First-principles data

With HSE06 on r2SCAN geometries (VASP), we obtain for He occupying an interstitial site at a (5,3)-type triple Shockley fault lying in the (0001) plane of SiC [P6₃mc] (4H, Zhdanov sequence towards the Si face, q = 0) (remark: not checked against measurements) a segregation energy (on the lowest site in or beside the fault, negative if bound) of -0.003 eV. With PBEsol on r2SCAN geometries, we obtain for substitutional Mo solute on the Ir site at a coherent (111) twin boundary in Ir [Fm3̄m] (remark: not checked against measurements; the reference site may not be converged) a segregation energy (on the site nearest the fault plane, negative if bound) of -0.115 eV and a segregation energy (on the lowest site near the fault, negative if bound) of -0.119 eV. With DFT-r2SCAN, we obtain for vanadium on a rhodium site at a coherent twin boundary (CTB) on (111) in Rh [Fm3̄m] (remark: not checked against measurements) a segregation energy (on the site nearest the fault plane, negative if bound) of -0.064 eV and a segregation energy (on the lowest site near the fault, negative if bound) of -0.106 eV. With DFT-r2SCAN, we obtain for Cd on Zn's site at the I2 stacking fault on (0001) in ZnO [P63mc] (charge 0) (remark: not checked against measurements) a segregation energy (on the site nearest the fault plane, negative if bound) of -0.022 eV and a change in the fault energy per 1% of sites (estimated for a dilute random solution) of 0.6 mJ/m². With PBEsol on r2SCAN geometries, we obtain for W_Cu at the ISF on the (111) plane in Cu [Fm3̄m] (remark: not checked against measurements) a segregation energy (on the site nearest the fault plane, negative if bound) of 0.056 eV and a segregation energy (on the lowest site near the fault, negative if bound) of -0.017 eV. Calculations on one N atom filling a single Co vacancy 0.1 Å beneath the Co/Si-terminated (100) facet of CoSi (N moves off-site on relaxation) with BEEF-vdW on rescaled rev-vdW-DF2 geometries (remark: the same calculation in rev-vdW-DF2 missed its lab check on pure metals) yield a segregation energy (from the like site 4.3 Å deep, negative if this site is favored) of -2.95 eV. With RPBE on rescaled r2SCAN geometries (VASP), we obtain for interstitial O at the coherent twin boundary on (111) in Al [Fm-3m] (remark: not checked against measurements) a segregation energy (on the lowest site in the fault, negative if bound) of -0.006 eV. Calculations on Ga_Au at the ISF on the (111) plane in Au [Fm3̄m] with RPBE on rescaled r2SCAN geometries (VASP) (remark: not checked against measurements) yield a segregation energy (on the site nearest the fault plane, negative if bound) of -0.034 eV. Calculations on Sc_Cd at the ISF on the (111) plane in CdTe [F4̄3m] (q = +1) with HSE06 on r2SCAN geometries (remark: not checked against measurements) yield a segregation energy (on the site nearest the fault plane, negative if bound, from the side of the polar fault on which the guest's energy is lower) of -0.020 eV. With r2SCAN (VASP), we obtain for Ge_Al at the ISF on the (111) plane in AlP [F4̄3m] (q = +1) (remark: not checked against measurements; uncertain by about 0.005 eV from the potential step across the fault) a segregation energy (on the site nearest the fault plane, negative if bound, from the side of the polar fault on which the guest's energy is lower) of 0.054 eV and a segregation energy (on the lowest site near the fault, negative if bound, from the side of the polar fault on which the guest's energy is lower) of 0.018 eV. With r2SCAN (VASP), we obtain for substitutional Cd solute on the In site at a coherent (111) twin boundary in InP [F4̄3m] (rotational twin, defect charge q = -1) (remark: not checked against measurements; uncertain by about 0.005 eV from the potential step across the fault) a segregation energy (on the site nearest the fault plane, negative if bound, from the side of the polar fault on which the guest's energy is lower) of 0.004 eV and a segregation energy (on the lowest site near the fault, negative if bound, from the side of the polar fault on which the guest's energy is lower) of 0.000 eV. With PBEsol on r2SCAN geometries, we obtain for Cr on Sc's site at the coherent twin boundary on (111) in Al3Sc [Pm-3m] (remark: not checked against measurements; the reference site may not be converged) a segregation energy (on the site nearest the fault plane, negative if bound) of -0.018 eV and a segregation energy (on the lowest site near the fault, negative if bound) of -0.085 eV. With HSE06 on r2SCAN geometries (VASP), we obtain for Ge-site As at the (111) ESF in Ge [Fd3̄m] (q = +1) (remark: not checked against measurements) a segregation energy (on the site nearest the fault plane, negative if bound) of -0.010 eV and a segregation energy (on the lowest site near the fault, negative if bound) of -0.029 eV. With BEEF-vdW on rescaled rev-vdW-DF2 geometries, we obtain for a single Ga dopant replacing a host atom 3.0 Å under the Mo(100) surface (remark: the same calculation in rev-vdW-DF2 missed its lab check on pure metals; reference state: run without spin, though it may be magnetic) a segregation energy (from the like site 4.6 Å deep, negative if this site is favored) of -0.48 eV. Calculations on Sb replacing one Ni atom in the topmost atomic layer of the Ni-terminated (100) surface of δ-Ni₂Si (indices refer to a cell with b < a < c) with r2SCAN+rVV10 on rescaled rev-vdW-DF2 geometries (remark: the same calculation in rev-vdW-DF2 missed its lab check on pure metals; reference state: run without spin, though it may be magnetic) yield a segregation energy (from the like site 4.4 Å deep, negative if this site is favored) of -4.63 eV. Calculations on O on P's site at the intrinsic stacking fault on (111) in GaP [F-43m] (charge +1) with r2SCAN (VASP) (remark: not checked against measurements; uncertain by about 0.005 eV from the potential step across the fault) yield a segregation energy (on the site nearest the fault plane, negative if bound, from the side of the polar fault on which the guest's energy is lower) of -0.008 eV and a segregation energy (on the lowest site near the fault, negative if bound, from the side of the polar fault on which the guest's energy is lower) of -0.018 eV. Calculations on S_As at the ISF on the (111) plane in InAs [F4̄3m] (q = +1) with HSE06 on r2SCAN geometries (VASP) (remark: not checked against measurements; uncertain by about 0.005 eV from the potential step across the fault) yield a segregation energy (on the site nearest the fault plane, negative if bound, from the side of the polar fault on which the guest's energy is lower) of -0.001 eV and a segregation energy (on the lowest site near the fault, negative if bound, from the side of the polar fault on which the guest's energy is lower) of -0.010 eV. Calculations on Ge filling a single Rh vacancy 0.5 Å beneath the MnP-type RhSi(011) surface with Si termination (off-site relaxation of Ge, indices for a cell with b < a < c) with RPBE on rescaled rev-vdW-DF2 geometries (remark: the same calculation in rev-vdW-DF2 missed its lab check on pure metals; metastable, as the impurity lies lower away from the site; reference state: a whole plane shifted sideways, so it may depend on the slab's size; reference state: metastable, as a structure with a displaced host atom lies lower) yield a segregation energy (from the like site 3.3 Å deep, negative if this site is favored) of -1.05 eV. With PBEsol on r2SCAN geometries, we obtain for substitutional S solute on the Te site at a coherent (111) twin boundary in ZnTe [F4̄3m] (rotational twin, defect charge q = 0) (remark: not checked against measurements) a segregation energy (on the site nearest the fault plane, negative if bound) of 0.008 eV and a segregation energy (on the lowest site near the fault, negative if bound) of 0.001 eV. With DFT-r2SCAN, we obtain for Si-site Ga at a (001) planar stacking fault (SF) in TiSi₂ [Fddd] (fault vector 1/4[110], cell axes ordered b < a < c) (remark: not checked against measurements) a segregation energy (on the site nearest the fault plane, negative if bound) of 0.007 eV and a segregation energy (on the lowest site near the fault, negative if bound) of -0.023 eV. With DFT-r2SCAN, we obtain for substitutional Mo solute on the Nb site at a coherent (112) twin boundary in Nb [Im3̄m] (laterally displaced from the ideal structure) (remark: not checked against measurements) a segregation energy (on the site nearest the fault plane, negative if bound) of 0.168 eV and a segregation energy (on the lowest site near the fault, negative if bound) of 0.032 eV. Calculations on Ni substituting for Ru at the (112) antiphase boundary in RuAl [Pm3̄m] (shift vector 1/2[111̄], laterally offset from the ideal fault structure) with PBEsol on r2SCAN geometries (remark: not checked against measurements) yield a segregation energy (on the site nearest the fault plane, negative if bound) of 0.234 eV and a segregation energy (on the lowest site near the fault, negative if bound) of 0.247 eV. With DFT-r2SCAN, we obtain for V replacing Mo at a stacking fault with (110) fault plane in MoSi₂ [I4/mmm] (R = 1/4[11̄1]) (remark: not checked against measurements) a segregation energy (on the site nearest the fault plane, negative if bound) of -0.120 eV. Calculations on Sn on N's site at the I1 stacking fault on (0001) in GaN [P63mc] (charge -1) with HSE06 on r2SCAN geometries (remark: not checked against measurements) yield a segregation energy (on the site nearest the fault plane, negative if bound, from the side of the polar fault on which the guest's energy is lower) of -0.071 eV. Calculations on interstitial argon at an intrinsic stacking fault on the (111) plane of Si [Fd3̄m] (q = 0) with PBEsol on rescaled r2SCAN geometries (VASP) (remark: not checked against measurements) yield a segregation energy (on the lowest site in the fault, negative if bound) of -1.571 eV. Calculations on Ca_Ru at the ISF on the (111) plane in Ru [Fm3̄m] with PBEsol on rescaled r2SCAN geometries (VASP) (remark: not checked against measurements; the reference site may not be converged) yield a segregation energy (on the site nearest the fault plane, negative if bound) of 0.757 eV and a segregation energy (on the lowest site near the fault, negative if bound) of -0.140 eV. Calculations on Mg substituting for Al at the (110) antiphase boundary in IrAl [Pm3̄m] (shift vector 1/2[11̄1], laterally offset from the ideal fault structure) with PBEsol on r2SCAN geometries (remark: not checked against measurements; the reference site may not be converged) yield a segregation energy (on the site nearest the fault plane, negative if bound) of 0.635 eV and a segregation energy (on the lowest site near the fault, negative if bound) of 0.259 eV. With DFT-r2SCAN, we obtain for Ge on N's site at the prismatic stacking fault on (11-20) in AlN [P63mc] (with a shift of 1/2[1-101], charge -1) (remark: not checked against measurements) a segregation energy (on the site nearest the fault plane, negative if bound) of -1.250 eV. With PBEsol on rescaled r2SCAN geometries (VASP), we obtain for S on Ag's site at the intrinsic stacking fault on (111) in Ag [Fm-3m] (remark: not checked against measurements) a segregation energy (on the site nearest the fault plane, negative if bound) of -0.079 eV. With HSE06 on r2SCAN geometries, we obtain for substitutional S solute on the N site at a coherent (111) twin boundary in BN [F4̄3m] (rotational twin, defect charge q = +1) (remark: not checked against measurements) a segregation energy (on the site nearest the fault plane, negative if bound, from the side of the polar fault on which the guest's energy is lower) of -0.096 eV. With BEEF-vdW on rescaled rev-vdW-DF2 geometries, we obtain for Cl in place of one Si atom in the top plane of the Si-terminated IrSi(011) surface (axes b < a < c, Cl relaxes off the site) (remark: the same calculation in rev-vdW-DF2 missed its lab check on pure metals; reference state: a whole plane shifted sideways, so it may depend on the slab's size) a segregation energy (from the like site 4.5 Å deep, negative if this site is favored) of -3.12 eV. With HSE06 on r2SCAN geometries, we obtain for interstitial He at the coherent twin boundary on (111) in C [Fd-3m] (charge 0) (remark: not checked against measurements) a segregation energy (on the lowest site in the fault, negative if bound) of -1.436 eV.